Calculated properties

Q: What does PBE+D3(BJ) give for a nanosheet of niobium(IV) selenide (bilayer, one layer rotated by 180°, Se at the hollow site)?
A: The density of states within about 0.2 eV of the Fermi level is 0.861 states/eV per atom and the binding energy of the two layers is 0.620 J/m².

Task: estimate the r2SCAN+D3(BJ) result for a nanosheet of AsSbSe₂Te (2L, θ = 180°, Se atop Te) (remark: doubtful).
Answer: ionization potential 5.4 eV